formula, system, method, remark, log10 of the attempt frequency for reaction from the adsorbed state in s⁻¹ at 250 °C, log10(k/s⁻¹) from the adsorbed state at 250 °C
amorphous SiO2 with 4.1 OH/nm², "reaction O-H* + Mo(PhEt)2 → O-Mo(PhEt)(PhEt·H)* (Mo(PhEt)2 = bis(ethylbenzene)molybdenum) at a full inhibitor layer of acetic acid (bound by AcOH + OH* → C2H3O2* + H2O; 3.4 per nm²), lateral cell area 1.45 nm², under 10 Pa of gas", transition-state theory on r²SCAN+rVV10, not checked against measurements; a spectator ligand has slipped on or left its metal; one patch of a glass that a learned potential made; the slab has a lower form; with estimated vibrations, 12.7, -6.5
Ru(0001) (clean surface), "reaction [C2H5S]* + Hf(NMe2)4 → NMe2* + [C2H5S]Hf(NMe2)3 (Hf(NMe2)4 = tetrakis(dimethylamido)hafnium) at a full inhibitor layer of ethanethiol (bound by EtSH → C2H5S* + ½ H2; 6.3 per nm²), less one molecule per cell,, lateral cell area 1.57 nm², under 10 Pa of gas", transition-state theory on r²SCAN+rVV10, "not checked against measurements; from a constrained structure, not a true saddle; with estimated vibrations", 8.6, -21.8